Calculations on an O atom (neighbours Ga at 1.84 Å (which has 4 O), Ga at 1.91 Å (5 O), In at 2.22 Å (5 O); 2.49 Å from the defect) at an O vacancy (charge 0; the missing O was bonded to 1 In and 2 Ga; nearest metals Ga at 1.5 Å, In at 1.9 Å, Ga at 2.4 Å, Ga at 3.3 Å and Ga at 3.7 Å) in a-InGaZnO (In:Ga:Zn = 2:3:1) with r²SCAN with a full core hole (remark: such values missed their lab check; a learned potential made the glass) yield a shift in the O K-edge absorption threshold with respect to the same atom without the defect of -0.27 eV and a ΔE_centroid (O K-edge XAS, relative to the same atom without the defect) of -0.18 eV.
Calculations on an O atom (neighbours In at 2.16 Å (which has 6 O), In at 2.16 Å (6 O), In at 2.18 Å (6 O), In at 2.19 Å (5 O); 3.65 Å from the defect) at an O vacancy (charge +2; the missing O was bonded to 2 In and 1 Ga; nearest metals Ga at 2.1 Å, In at 2.4 Å, In at 2.4 Å, Zn at 2.9 Å and In at 3.5 Å) in amorphous In-Ga-Zn oxide (In:Ga:Zn = 10:1:1) with r²SCAN with a full core hole (remark: such values missed their lab check; a learned potential made the glass) yield a shift in the O K-edge absorption threshold with respect to the same atom without the defect of -0.20 eV and a ΔE_centroid (O K-edge XAS, relative to the same atom without the defect) of -0.06 eV.
With LAK with a full core hole on r²SCAN geometries, we obtain for a hydroxyl's O at interstitial H (charge +1) in amorphous In-Zn oxide (In:Zn = 2:1) (remark: such values missed their lab check; a learned potential made the glass; some sites aren't minima in HSE06; some sites include a lasting rearrangement of the glass) a chemical shift of the O K-edge NEXAFS onset from the same atom's defect-free value, mean across 32 sites of 1.93 eV, a change in onset energy of an atom's O K-edge absorption on introducing the defect, lowest of 32 sites of 0.86 eV, an O K-edge XANES onset shift vs. the same atom without the defect (max of 32 sites) of 2.45 eV, an O K-edge onset shift std. dev. (1σ, 32 sites) of 0.34 eV, a site-matched ΔE0 of the O K edge onset relative to the pristine host, averaged over 5 sites bonded to 2 In of 1.82 eV and an O K-edge XANES onset energy shift with respect to the same atom in the defect-free host, averaged over the 10 sites where the absorber is bonded to 2 In and 1 Zn of 2.00 eV.
Calculations on an O atom (neighbours Zn at 1.95 Å (which has 4 O), Zn at 1.96 Å (3 O), Zn at 2.05 Å (3 O), In at 2.13 Å (5 O); 3.35 Å from the defect) at an O vacancy (charge 0; the missing O was bonded to 1 In and 2 Zn; nearest metals Zn at 1.6 Å, In at 1.8 Å, Zn at 2.1 Å, Zn at 3.8 Å and In at 4.0 Å) in low-density amorphous structure of InGaZnO4 at 5.24 grams per cubic centimetre with LAK with a full core hole on r²SCAN geometries (remark: such values missed their lab check; a learned potential made the glass) yield a shift in the O K-edge absorption threshold with respect to the same atom without the defect of -0.07 eV and a ΔE_centroid (O K-edge XAS, relative to the same atom without the defect) of 0.36 eV.
With r²SCAN with a full core hole, we obtain for an O atom (neighbours Ga at 1.93 Å (which has 4 O), In at 2.04 Å (4 O), In at 2.20 Å (5 O), In at 2.50 Å (5 O); 2.03 Å from the defect) at an O vacancy (charge +2; the missing O was bonded to 1 In, 1 Ga and 1 Zn; nearest metals Ga at 2.1 Å, Zn at 2.1 Å, In at 2.2 Å, Ga at 3.1 Å and Ga at 3.3 Å) in a-InGaZnO (In:Ga:Zn = 3:2:1) (remark: such values missed their lab check; a learned potential made the glass) a shift in the O K-edge absorption threshold with respect to the same atom without the defect of 0.58 eV and a ΔE_centroid (O K-edge XAS, relative to the same atom without the defect) of 0.36 eV.
With r²SCAN with half a core hole, we obtain for an O atom (of a hydroxyl; neighbours Ga at 2.08 Å (which has 5 O), Ga at 2.13 Å (5 O), In at 2.20 Å (6 O); H at 1.000 Å; 1.0 Å from the defect) at interstitial H (charge +1; as a hydroxyl; nearest metals In at 2.5 Å, In at 2.5 Å, In at 2.7 Å, Ga at 2.7 Å and Ga at 2.7 Å) in indium gallium oxide (amorphous, 1 In per 2 Ga) (remark: such values missed their lab check; a learned potential made the glass) a shift in the O K-edge absorption threshold with respect to the same atom without the defect of 1.63 eV and a ΔE_centroid (O K-edge XAS, relative to the same atom without the defect) of 1.23 eV.
With r²SCAN with a full core hole, we obtain for an O atom (neighbours Ga at 1.87 Å (which has 4 O), Ga at 1.90 Å (4 O), Ga at 1.91 Å (4 O); 2.51 Å from the defect) at an O vacancy (charge 0; the missing O was bonded to 2 Ga and 1 Zn; nearest metals Ga at 1.6 Å, Zn at 1.8 Å, Ga at 2.3 Å, Ga at 2.5 Å and Zn at 3.4 Å) in gallium zinc oxide (amorphous, 2 Ga per 1 Zn) (remark: such values missed their lab check; a learned potential made the glass) a shift in the O K-edge absorption threshold with respect to the same atom without the defect of 0.27 eV and a ΔE_centroid (O K-edge XAS, relative to the same atom without the defect) of -0.31 eV.
With r²SCAN with a full core hole, we obtain for an O atom (neighbours Ga at 1.83 Å (which has 4 O), In at 2.06 Å (5 O), In at 2.11 Å (5 O); 2.66 Å from the defect) at an O vacancy (charge +2; the missing O was bonded to 2 In and 1 Ga; nearest metals In at 2.3 Å, Ga at 2.6 Å, In at 2.8 Å, Zn at 3.0 Å and In at 3.8 Å) in a-InGaZnO (In:Ga:Zn = 4:1:1) (remark: such values missed their lab check; a learned potential made the glass) a shift in the O K-edge absorption threshold with respect to the same atom without the defect of -0.14 eV and a ΔE_centroid (O K-edge XAS, relative to the same atom without the defect) of -0.18 eV.
Calculations on a hydroxyl's O at interstitial H (charge +1) in a-InGaZnO (In:Ga:Zn = 2:1:1) with r²SCAN with half a core hole (remark: such values missed their lab check; a learned potential made the glass; some sites aren't minima in HSE06; some sites include a lasting rearrangement of the glass) yield an O K-edge XANES onset shift vs. the same atom without the defect (max of 33 sites) of 2.84 eV, an O K-edge onset shift std. dev. (1σ, 33 sites) of 0.37 eV, an O K-edge XANES onset energy shift with respect to the same atom in the defect-free host, averaged over the 7 sites where the absorber is bonded to 2 In and 1 Zn of 1.84 eV, a site-matched ΔE0 of the O K edge onset relative to the pristine host, averaged over 8 sites bonded to 3 In of 2.17 eV, an O K-edge NEXAFS onset shift from the defect-free reference at the same atom, averaged over 4 sites with 1 In, 1 Ga and 1 Zn nearest neighbors of 2.09 eV and an O K-edge XANES onset energy shift with respect to the same atom in the defect-free host, averaged over the 3 sites where the absorber is bonded to 1 In and 2 Zn of 2.01 eV.
With LAK with a full core hole on r²SCAN geometries, we obtain for an O atom (neighbours Zn at 2.02 Å (which has 4 O), Zn at 2.02 Å (4 O), Zn at 2.05 Å (4 O), In at 2.15 Å (5 O); 1.66 Å from the defect) at an O vacancy (charge +2; the missing O was bonded to 1 In and 3 Zn; nearest metals Zn at 1.8 Å, In at 2.5 Å, Zn at 2.5 Å, Zn at 2.6 Å and In at 3.3 Å) in indium zinc oxide (amorphous, 1 In per 2 Zn) (remark: such values missed their lab check; a learned potential made the glass; includes a lasting rearrangement of the glass) a shift in the O K-edge absorption threshold with respect to the same atom without the defect of -0.32 eV and a ΔE_centroid (O K-edge XAS, relative to the same atom without the defect) of -0.21 eV.
With LAK with a full core hole on r²SCAN geometries, we obtain for an O atom (of a hydroxyl; neighbours In at 2.13 Å (which has 5 O), Zn at 2.16 Å (4 O), In at 2.22 Å (5 O); H at 0.976 Å; 0.98 Å from the defect) at interstitial H (charge +1; as a hydroxyl; nearest metals In at 2.6 Å, In at 2.7 Å, Zn at 2.9 Å, In at 3.2 Å and In at 3.3 Å) in amorphous In-Ga-Zn oxide (In:Ga:Zn = 4:2:3) (remark: such values missed their lab check; a learned potential made the glass) a shift in the O K-edge absorption threshold with respect to the same atom without the defect of 2.60 eV and a ΔE_centroid (O K-edge XAS, relative to the same atom without the defect) of 0.97 eV.
With r²SCAN with half a core hole, we obtain for an O atom (of a hydroxyl; neighbours In at 2.20 Å (which has 5 O), Zn at 2.26 Å (5 O), In at 2.40 Å (6 O); H at 1.005 Å; 1.0 Å from the defect) at interstitial H (charge +1; as a hydroxyl; nearest metals In at 2.5 Å, In at 2.6 Å, Ga at 2.6 Å, Zn at 2.7 Å and In at 2.7 Å) in a-InGaZnO (In:Ga:Zn = 2:1:3) (remark: such values missed their lab check; a learned potential made the glass) a shift in the O K-edge absorption threshold with respect to the same atom without the defect of 1.89 eV and a ΔE_centroid (O K-edge XAS, relative to the same atom without the defect) of 1.48 eV.